Simulation summary

BaPd4Ge4 (I4/m) by r2SCAN meta-GGA => N(E) within ~0.2 eV of EF 0.298 states/eV per atom
ZnSn2Bi (R3m) by r2SCAN meta-GGA => N(E) within ~0.2 eV of EF 0.397 states/eV per atom, avg. Fermi velocity vF 9.169 10⁵ m/s
La6GaSn2, (10-10) film, approximately 7 Å thick, indexed in the ordered unit cell, with Ce on the outermost La sites by DFT (PBEsol) => N(E) within ~0.2 eV of EF 2.826 states/eV per atom, spin polarization around the Fermi energy 58.24 %, maximum local spin moment 1.033 Bohr magnetons
Ge2SnTe4 (C2/m), (110) surface, 7.7 Å film by MS1 => N(E) within ~0.2 eV of EF 0.291 states/eV per atom
ScTaRuFe (F-43m), (110) surface, 6.6 Å film by r2SCAN meta-GGA => N(E) within ~0.2 eV of EF 0.794 states/eV per atom, spin polarization around the Fermi energy -30.33 %, maximum local spin moment 2.592 Bohr magnetons
Fe2MnGeN (I4/mcm), (100) slab, 7.7 Å slab by vdW-DF2 (remark: not the ground state) => N(E) within ~0.2 eV of EF 0.876 states/eV per atom, spin polarization around the Fermi energy -26.32 %, maximum local spin moment 1.816 Bohr magnetons
Ir3Al4 (R-3m), (0001) slab, 13.5 Å slab by r2SCAN+rVV10+SOC => N(E) within ~0.2 eV of EF 0.405 states/eV per atom
TiMoC, (11-20) film, about 8 Å thick by HSE06 hybrid DFT => N(E) within ~0.2 eV of EF 0.469 states/eV per atom
Sr2IrN2 (I4/mmm) by DFT (PBEsol) => N(E) within ~0.2 eV of EF 0.649 states/eV per atom, GH 42.89 GPa, VRH Young's modulus 108.7 GPa, elastic tensor component C11 119.6 GPa, elastic tensor component C12 49.87 GPa, elastic tensor component C13 42.56 GPa
SrPdZnGe2 (I-4m2), (100) slab, 4.3 Å slab by DFT-LDA => N(E) within ~0.2 eV of EF 0.544 states/eV per atom
TiWN2 (P3m1), (11-20) slab, 7.6 Å slab by vdW-DF3-opt2 => N(E) within ~0.2 eV of EF 0.480 states/eV per atom
ZrIn2 (I4_1/amd), (001) slab, 20.3 Å slab by r2SCAN+SOC => N(E) within ~0.2 eV of EF 0.359 states/eV per atom
LaRhP (I4_1md), (110) slab, 7.2 Å slab by r2SCAN meta-GGA => N(E) within ~0.2 eV of EF 0.451 states/eV per atom
Hf2Nb3C2N3 (C2/m), (100) slab, 4.6 Å slab by r2SCAN+SOC => N(E) within ~0.2 eV of EF 0.670 states/eV per atom
MoSiC2 (R3m), (11-20) slab, 9.3 Å slab by r2SCAN meta-GGA => N(E) within ~0.2 eV of EF 0.422 states/eV per atom
PdAuSb2 (P-3m1), (10-10) slab, 11.1 Å slab by HSE06 hybrid DFT (remark: doubtful) => N(E) within ~0.2 eV of EF 0.365 states/eV per atom
Zr5Ru (C2/m), (100) slab, 15.4 Å slab by DFT (PBEsol) => N(E) within ~0.2 eV of EF 1.227 states/eV per atom
La2Rh2Pd (P4/mbm), (100) surface, 11.0 Å film by DFT (PBEsol) => N(E) within ~0.2 eV of EF 0.415 states/eV per atom
YScPd2Ga2 (P-3m1) by WC => N(E) within ~0.2 eV of EF 0.590 states/eV per atom
Mg2Y2Cu (Ibam), (110) surface, 11.5 Å film by HSE06 hybrid DFT => N(E) within ~0.2 eV of EF 0.767 states/eV per atom
IrCo (P-3m1), (10-11) slab, 6.6 Å slab by r2SCAN meta-GGA => N(E) within ~0.2 eV of EF 1.016 states/eV per atom, spin polarization around the Fermi energy -18.30 %, maximum local spin moment 2.162 Bohr magnetons
YRu2Ge2 (I4/mmm), (100) slab, 8.4 Å slab by DFT (PBEsol) => N(E) within ~0.2 eV of EF 0.899 states/eV per atom
IrB2 (Pmmn), (100) slab, 6.3 Å slab by HSE06 hybrid DFT => N(E) within ~0.2 eV of EF 0.145 states/eV per atom
Y4SiAs2Se (I-4m2), (100) slab, 14.3 Å slab by DFT-LDA => N(E) within ~0.2 eV of EF 0.176 states/eV per atom
Mg4Rh5Ge (P4/mmm), (110) surface, 4.3 Å film by r2SCAN meta-GGA => N(E) within ~0.2 eV of EF 1.189 states/eV per atom
TaSiTe (P4/nmm), sheet, 2L by DFT-LDA => N(E) within ~0.2 eV of EF 0.431 states/eV per atom
V4SiSb2 (I4/mcm), (101) surface, 10.5 Å film by r2SCAN+D3(BJ) => N(E) within ~0.2 eV of EF 0.816 states/eV per atom
Hf3Ru2Pd (P4/mmm), (101) surface, 12.1 Å film by rev-vdW-DF2 => N(E) within ~0.2 eV of EF 0.686 states/eV per atom
Hf5Fe4Zn (P4/mmm), (110) slab, 6.6 Å slab by HSE06 hybrid DFT => N(E) within ~0.2 eV of EF 0.473 states/eV per atom, spin polarization around the Fermi energy -4.58 %, maximum local spin moment 2.510 Bohr magnetons
NbPt6Ni2 (C2/m), (100) slab, 11.0 Å slab by HSE06 hybrid DFT => N(E) within ~0.2 eV of EF 0.520 states/eV per atom
RhPt (P4/nmm), (101) slab, 10.2 Å slab by DFT-LDA (remark: doubtful) => N(E) within ~0.2 eV of EF 1.759 states/eV per atom
Hf2CN (P4/nmm), (100) slab, 8.0 Å slab by HSE03+SOC => N(E) within ~0.2 eV of EF 0.329 states/eV per atom